First-principles data

r²SCAN gives Pr2Mo4O15 [P-1] an atomic volume of 15.6 A^3/atom.
r2SCAN+rVV10 gives K₂MgBr₄ [Cmmm, No. 65] a ρ of 2.78 g/cm^3, an energy relative to competing phases of 52 meV per atom and a cohesive energy E_c of 3.20 eV per atom.
HSE06 gives HfTe [P4/nmm, No. 129] a calculated band gap of 0.00 eV.
r2SCAN+U gives NbV3O8 [P2/m] (remark: the magnetic order is undecided) a magnetic moment per atom of 0.33 μB per atom.
a fit to the RPA's screening (on r2SCAN's bands) gives LaV3O9 [P21/m] a screening parameter μ of 1.37 Å⁻¹.
HSE06 predicts that MgSO4 [Pnma] has a calculated band gap of 7.84 eV.
HSE06 gives magnesium thiochromite [Fd3̄m, No. 227] an E_form of -1.23 eV per atom.
PBEsol gives cubic perovskite KPaO₃ (compare: elements) a DFT energy gap at the PBEsol level of 3.09 eV.
derived from VASP (r2SCAN) and from the RPA on formation and cohesion (on r2SCAN's orbitals) predicts that Cu3Au-type TaIr₃ has a RPA–DFT formation energy discrepancy of 0.025 eV per atom.
r²SCAN predicts that Sr4LaO(BO3)3 [Cm] has an E_form of -3.17 eV per atom.
r²SCAN gives SrRhZn₃ [P4/nmm, No. 129] a shear modulus of elasticity of 22 GPa and a Young's modulus of 59 GPa.
PBEsol+DMFT at 600 K with a fixed double counting, paramagnetic predicts that Ru3Al2Ge4 [Cmcm] has a PM-state E_gap (DMFT) of 0.0 eV, an effective mass enhancement from dynamical mean-field theory of 1.09, a coefficient of the T-linear electronic heat capacity per formula unit in DMFT of 9.6 mJ/(mol K²), a DMFT instantaneous local magnetic moment of 1.449 μ_B and a long-time local moment from DMFT of 0.09 μ_B.
r²SCAN predicts that Sc₄GeS₂ [I4₁/amd, No. 141] has an E_form of -1.46 eV per atom.
r²SCAN predicts that the (010) face of strontium magnesium fluoride [Cmc2₁, No. 36] has an IP of 8.45 eV.
r2SCAN+U gives KMo2(P2O7)2 [P-1] a bulk modulus B_0 of 63 GPa.
diffusion Monte Carlo on cohesion (with LDA's fixed nodes, against r2SCAN) predicts that β-Ca2SiO4 [P21/c] has a DMC correction to E_coh of -0.09 eV per atom.
HSE06 predicts that La₃InO₆ [Cmc2₁, No. 36] has a calculated minimum direct energy gap of 4.41 eV and a calculated E_gap with SO coupling of 4.24 eV.
r2SCAN+DMFT at 600 K with a fixed double counting, paramagnetic predicts that Y₂FeIr₃ [P6₃/mmc, No. 194] (double counting: fixed, kelvin: 600) has a PM-state E_gap (DMFT) of 0.0 eV.
r²SCAN gives the (101̄1) face of C40 tantalum disilicide [P6₄22, No. 181] a γ_surf of 1.99 J m-2.
r²SCAN predicts that NbBeH [Cmcm, No. 63] (treated as non-magnetic) has an E_form of -0.36 eV per atom.
r2SCAN+U gives MgV₄O₈ [Imm2, No. 44] a magnetic moment per atom of 0.00 μB per atom.
r2SCAN+U gives V₃MoO₆ [R3, No. 146] a max. atomic moment of 1.61 μ_B, a saturation magnetization of 0.00 T and a magnetic energy difference ΔE = E_other − E_FM (lowest-energy other order) of -63.7 meV per magnetic atom.
r²SCAN predicts that NbCrB [Pnma, No. 62] has a ρ of 7.53 g/cm^3, an energy relative to competing phases of 86 meV per atom, a cohesive energy E_c of 5.85 eV per atom and a N(E_F) of 0.40 per eV per atom.
r2SCAN+rVV10 predicts that bismuth monosulfide [P3̄m1, No. 164] has a bulk modulus B_0 of 36 GPa.